GGA-PBEsol gives Al₅In₂As₄P₃ [R3m] a lowest zone-center optical phonon frequency (negative if imaginary) of 32.96 1/cm.

HSE gives HgO₂ [Pa-3] (under 10 GPa) a lowest zone-center optical phonon frequency (negative if imaginary) of 37.81 1/cm.

MACE-MPA-0 (machine-learned potential) predicts that ZrRh2Li [P4/mmm] (+2.4% shear strain between [110] and [001]) has a lowest zone-center optical phonon frequency (negative if imaginary) of 108.9 1/cm.

GGA-PBEsol predicts that ScGa₅InP₇ [R3m] has a lowest zone-center optical phonon frequency (negative if imaginary) of 16.24 1/cm.

GGA-PBEsol predicts that ScLuN₂ [Cmmm] has a lowest zone-center optical phonon frequency (negative if imaginary) of 125.7 1/cm.

r²SCAN gives SnCu₂MgOSe₃ [Cm] a lowest zone-center optical phonon frequency (negative if imaginary) of 56.72 1/cm.

HSE predicts that SnIn₂MgAs₄ [I-42m] (under 0.5 GPa) has a lowest zone-center optical phonon frequency (negative if imaginary) of 61.20 1/cm.

DFT-LDA gives AgBa₂P [R-3m] a lowest zone-center optical phonon frequency (negative if imaginary) of 64.87 1/cm.

HSE predicts that IrRuSrAs₂ [I-4m2] has a lowest zone-center optical phonon frequency (negative if imaginary) of 88.64 1/cm.

r2SCAN+rVV10 predicts that SnTeS₄ [P2/m] has a lowest zone-center optical phonon frequency (negative if imaginary) of 54.97 1/cm.

GGA-PBEsol gives Al₄As₃Sb [P3m1] a lowest zone-center optical phonon frequency (negative if imaginary) of 44.35 1/cm.

r²SCAN predicts that Au₄Ti [I4/m] (uniaxial ε_[100] = +1.5%, ε⊥ = 0) has a lowest zone-center optical phonon frequency (negative if imaginary) of 61.38 1/cm.

CHGNet 0.3.0 (machine-learned potential) predicts that SmKSe₂ [R-3m] (under 1 GPa) has a lowest zone-center optical phonon frequency (negative if imaginary) of 77.84 1/cm.

GGA-PBEsol gives RbCeS2 [R-3m] (-1.2% uniaxial strain along [1-100]) a lowest zone-center optical phonon frequency (negative if imaginary) of 71.43 1/cm.

Stillinger-Weber (force field) gives ZnHgCd₂S₄ [P-4m2] a lowest zone-center optical phonon frequency (negative if imaginary) of 63.69 1/cm.

MACE-MPA-0 (machine-learned potential) predicts that BaSbO₃ [R3] (at the lattice parameters of BaBiO₃) has a lowest zone-center optical phonon frequency (negative if imaginary) of -122.4 1/cm.

HSE predicts that Al₃Co₄La [R-3m] has a lowest zone-center optical phonon frequency (negative if imaginary) of 70.30 1/cm.

DFT-LDA predicts that WMoCuPt [Pmmm] has a lowest zone-center optical phonon frequency (negative if imaginary) of 99.64 1/cm.

GGA-PBEsol predicts that Ti₂Ge₅C₇ [R3m] (at the lattice parameters of Ti₂Si₅C₇) has a lowest zone-center optical phonon frequency (negative if imaginary) of 35.34 1/cm.

HISS gives MgCaAuAg [F-43m] a lowest zone-center optical phonon frequency (negative if imaginary) of 52.97 1/cm.

DFT-LDA gives VTe₂ [P-3m1] (shear strain of +2.4% between the [1-100] and [0001] directions) (remark: doubtful) a lowest zone-center optical phonon frequency (negative if imaginary) of 109.8 1/cm.

HSE predicts that La2Ge2Se [R-3m] has a lowest zone-center optical phonon frequency (negative if imaginary) of 88.16 1/cm.

rev-vdW-DF2 predicts that Ta2NbRu [P4/mmm] (-2.25% biaxial strain in the (100) plane) has a lowest zone-center optical phonon frequency (negative if imaginary) of 121.8 1/cm.

GGA-PBEsol predicts that In2Al3GaAs4P2 [Cm] (at 3 GPa) has a lowest zone-center optical phonon frequency (negative if imaginary) of 26.88 1/cm.

AM05 gives normal spinel SnZn₂O₄ a lowest zone-center optical phonon frequency (negative if imaginary) of 99.45 1/cm.

r²SCAN gives Bi₅In₂Ga₃ [I-4m2] a lowest zone-center optical phonon frequency (negative if imaginary) of 26.10 1/cm.

PET-OMat-S (machine-learned potential) gives SnGeSe₄ [C2] a lowest zone-center optical phonon frequency (negative if imaginary) of 41.99 1/cm.

GGA-PBEsol predicts that BiPbAg [C2/m] (remark: doubtful: the cells may differ in a second way, such as a distortion that only some of them made, so their differences needn't come from the stated change) has a lowest zone-center optical phonon frequency (negative if imaginary) of 35.27 1/cm.

GGA-PBEsol predicts that ZrTl₃Y₃Te₈ [R-3m] has a lowest zone-center optical phonon frequency (negative if imaginary) of 26.81 1/cm.

SevenNet-0 (machine-learned potential) gives Al₅Rh₄Ta [P4/mmm] a lowest zone-center optical phonon frequency (negative if imaginary) of 52.58 1/cm.

HSE gives W3Sn [Pm-3n] a lowest zone-center optical phonon frequency (negative if imaginary) of 83.55 1/cm.

GGA-PBEsol predicts that Eu2Co4AsP3 [Amm2] has a lowest zone-center optical phonon frequency (negative if imaginary) of 111.0 1/cm.